Within r²SCAN+rVV10, the reaction [C2H2N3]* + MoCl5 → Cl* + [C2H2N3]MoCl4 at a full inhibitor layer of 1,2,4-triazole (bound by triazole + NH2* → C2H2N3* + NH3; 3.4 per nm²), less one molecule per cell, on amorphous Si3N4 with 4.3 NH2 and 4.3 NH per nm² (1.16 nm² cell) (remark: one patch of a glass that a learned potential made; the slab has a lower form) is found to have a Bader charge of the reacting Si atom at the transition state of 3.09 e, a Bader charge of the reacting N atom at the transition state of -0.80 e, a Bader charge of the reacting Mo atom at the transition state of 2.13 e and a Bader charge of the reacting Cl atom at the transition state of -0.68 e.
Within r²SCAN+rVV10, the reaction [C2H5O]* + MoO2Cl2 → Cl* + [C2H5O]MoO2Cl at a full inhibitor layer of ethanol (bound by EtOH + OH* → C2H5O* + H2O; 3.4 per nm²) on a-SiO$_{2}$ with an OH site density of 4.1 sites/nm² (1.45 nm² cell) (remark: an unconfirmed saddle; one patch of a glass that a learned potential made; the slab has a lower form) is found to have a Bader charge of the reacting Si atom at the transition state of 3.25 e, a Bader charge of the reacting O atom at the transition state of -1.17 e, a Bader charge of the reacting Mo atom at the transition state of 2.57 e and a Bader charge of the reacting Cl atom at the transition state of -0.74 e.